First-principles data

rhombohedral ScLuO3 (R-3c), at the lattice parameters of YLuO3 by DFT-PBEsol => mean nearest-neighbour distance 2.048 Å, avg. NN distance at the Sc site (3 neighbors) 1.999 Å
orthorhombic HfSn3O8 (Pmmm), +1.5% shear deformation between [100] and [001] by DFT-PBE => mean nearest-neighbour distance 2.087 Å, minimum first-shell distance around Hf 2.087 Å, longest Hf–neighbour distance in the first coordination sphere 2.098 Å